Simulation summary

Task: estimate the r2SCAN with HSE06 band edges result for vanadium at the Mg position in cubic MgZn3Se4 (No. 215) (ordered structure, atoms exchanged with the bulk elements) (remark: not checked against measurements).
Answer: formation energy with Fermi level in mid gap 1.54 eV and most stable charge with Fermi level in mid gap 1 e